Calculated properties

| crystal | space group | system | experiment | method | remark | magnetic moment per atom [μB/atom] |
|---|---|---|---|---|---|---|
| Ca3Mn2O5 | Immm | - | - | r²SCAN-L | - | 0.7 |
| Pt3Ni3Cr2 | Fmmm, #69 | - | - | PBEsol+SOC | - | 0.6 |
| Au4MnHf | C2/m, #12 | - | - | r²SCAN+rVV10 | - | 0.7 |
| Pt2FeSb | I4/mmm, #139 | on the lattice of FeRh2Sb | - | DFT-PBEsol | - | 0.7 |
| Fe3Ge | Pm-3m | -1% uniaxial strain along [111] | unstrained Fe3Ge (cubic L1_2 (ε1), Pm-3m): saturation moment per atom = 1.65 μB (0 K) | DFT-HSE06 | - | 2.1 |
| CoCu5 | Cmmm | on the lattice of PdCu5 | - | DFT-PBEsol | - | 0.2 |
| Ba2RuTlO6 | Fm-3m | - | - | DFT-PBEsol | not the ground state | 0.3 |
| WMn2Pt | P4/mmm | +0.8% uniaxial strain along [110] | - | DFT (LDA) | - | 0.4 |
| Cu2FeI4 | I-42m | - | - | BEEF-vdW | - | 0.0 |
| InAgCoSe3 | Cm, #8 | - | - | optB86b-vdW | not the ground state | 0.5 |
| Cu8Mn | I4/mmm, #139 | - | - | PBEsol+SOC | not the ground state | 0.4 |
| Mn2BaSb2 | I4/mmm, #139 | +2% uniaxial strain along [100] | - | PBEsol+SOC | not the ground state | 1.4 |